crystal; space group; case; theory; remark; substitution energy E_sub [eV]
epsilon-CoSi; -; Cu substituting for Co, 1 out of 16; MACE-MPA-0 (machine-learned potential); -; 1.64
ordered Ge₀.₅SiSn₀.₅C; #156; B substituting for C (next to 3 Si and 1 Sn), 1 out of 8; DFT-r2SCAN; doubtful; -1.43
GaBAs₂; #160; Al substituting for Ga, 1 out of 7; rev-vdW-DF2; doubtful: the cell isn't fully relaxed; -0.38
Na₃BN₂; #14; Ge substituting for B, 1 out of 4; DFT-PBE; -; 3.74